First-principles data

orthorhombic rhodium silicide in No. 62, Co diffusion by exchange with a vacancy, Si-substitutional, in a pair with V_Si, axes chosen so that c > a > b by optB86b-vdW on r2SCAN geometries (remark: not checked against measurements) => impurity–vacancy binding energy (positive if attractive) 0.17 eV
NbSi2 in P6222, Co migration by the vacancy mechanism, on Nb's site, paired with a vacancy of Nb by optB86b-vdW on r2SCAN geometries (remark: not checked against measurements) => impurity–vacancy binding energy (positive if attractive) 0.26 eV
cubic RuTi in No. 221, Cd diffusion by exchange with a vacancy, substituting for Ru, as a complex with a vacant Ru site by RPBE on r2SCAN geometries (remark: not checked against measurements) => impurity–vacancy binding energy (positive if attractive) 0.08 eV
cubic ruthenium monosilicide in No. 221, Ta diffusion by exchange with a vacancy, substituting for Ru, as a complex with a vacant Ru site by optB86b-vdW on r2SCAN geometries (remark: not checked against measurements) => impurity–vacancy binding energy (positive if attractive) -0.04 eV
NiAl in Pm-3m, Cr migration by the vacancy mechanism, on Ni's site, paired with a vacancy of Ni by optB86b-vdW on r2SCAN geometries (remark: not checked against measurements) => impurity–vacancy binding energy (positive if attractive) 0.09 eV
hexagonal tantalum nitride in No. 187, Au diffusion by exchange with a vacancy, substituting for N, as a complex with a vacant N site by r2SCAN meta-GGA (remark: not checked against measurements; may not be converged with the cell's size; the host rearranges differently round the pair and the lone vacancy) => impurity–vacancy binding energy (positive if attractive) 1.20 eV
cubic platinum dialuminide in No. 225, Fe diffusion by exchange with a vacancy, substituting for Al, as a complex with a vacant Al site by optB86b-vdW on r2SCAN geometries (remark: not checked against measurements) => impurity–vacancy binding energy (positive if attractive) -0.02 eV
cubic ruthenium aluminide in No. 221, Be diffusion by exchange with a vacancy, substituting for Al, as a complex with a vacant Al site by PBEsol on r2SCAN geometries (remark: not checked against measurements; the vacancy wasn't relaxed in its final electronic state; in the lowest pair an atom of Ru has filled the Al vacancy and left its own site empty) => impurity–vacancy binding energy (positive if attractive) 0.05 eV
hexagonal vanadium nitride in No. 187, Si diffusion by exchange with a vacancy, substituting for N, as a complex with a vacant N site by optB86b-vdW on r2SCAN geometries (remark: not checked against measurements; a structure wasn't relaxed in its final electronic state) => impurity–vacancy binding energy (positive if attractive) 0.46 eV
cubic zirconium carbide in No. 225, Si diffusion by exchange with a vacancy, substituting for C, as a complex with a vacant C site by optB86b-vdW on r2SCAN geometries (remark: not checked against measurements) => impurity–vacancy binding energy (positive if attractive) 0.12 eV
hexagonal Ti2AlN in No. 194, Cr diffusion by exchange with a vacancy, substituting for Al, as a complex with a vacant Al site by RPBE on r2SCAN geometries (remark: not checked against measurements) => impurity–vacancy binding energy (positive if attractive) -0.03 eV
orthorhombic iridium monosilicide in No. 62, Co diffusion by exchange with a vacancy, Si-substitutional, in a pair with V_Si, axes chosen so that c > a > b by r2SCAN meta-GGA (remark: not checked against measurements) => impurity–vacancy binding energy (positive if attractive) 0.31 eV
orthorhombic titanium disilicide in No. 70, Y diffusion by exchange with a vacancy, substitutional on the Ti site, paired with V_Ti, lattice parameters a < b < c by RPBE on r2SCAN geometries (remark: not checked against measurements) => impurity–vacancy binding energy (positive if attractive) 0.20 eV
NbAl3 in I4/mmm, Zn migration by the vacancy mechanism, on Al's site, paired with a vacancy of Al by optB86b-vdW on r2SCAN geometries (remark: not checked against measurements) => impurity–vacancy binding energy (positive if attractive) -0.07 eV
hexagonal tungsten carbide in No. 187, Be diffusion by exchange with a vacancy, substituting for W, as a complex with a vacant W site by RPBE on r2SCAN geometries (remark: not checked against measurements; may not be converged with the cell's size; the host rearranges differently round the pair and the lone vacancy) => impurity–vacancy binding energy (positive if attractive) 1.05 eV
cubic OsAl in No. 221, Re diffusion by exchange with a vacancy, substituting for Al, as a complex with a vacant Al site by RPBE on r2SCAN geometries (remark: not checked against measurements; in the lowest pair an atom of Os has filled the Al vacancy and left its own site empty) => impurity–vacancy binding energy (positive if attractive) 0.36 eV